compound; symmetry; system; theory; remark; log10 of the vacancy concentration per host atom required to trap 50% of the O at 100 °C; log10 of the vacancy concentration per host atom required to trap 50% of the O at 400 °C; log10 of the vacancy concentration per host atom required to trap 50% of the O at 800 °C
hexagonal hafnium diboride; P6/mmm; V_B–O complex; r2SCAN+rVV10 on rescaled r2SCAN geometries; not checked against measurements; -41.0; -23.1; -14.8
cubic zirconium monocarbide; Fm-3m; V_C–O complex; r²SCAN; not checked against measurements; -59.8; -32.6; -20.1
trigonal divanadium nitride; P-31m; oxygen trapped by the vanadium vacancy; RPBE on rescaled r2SCAN geometries; not checked against measurements; -14.8; -8.4; -5.4
cubic tungsten mononitride; Pm-3m; V_W–O complex; r²SCAN; "not checked against measurements; the lowest interstitial has a host atom off its site, which may take a high barrier to reach; in the undisturbed crystal it would dissolve less, bind to vacancies much more strongly and perhaps move faster"; -32.4; -18.2; -11.7
tetragonal TaTiN2; I41/amd; V_N–O complex; PBEsol on rescaled r2SCAN geometries; "not checked against measurements; the real crystal is probably full of vacancies, unlike this ideal one"; -70.7; -39.5; -25.1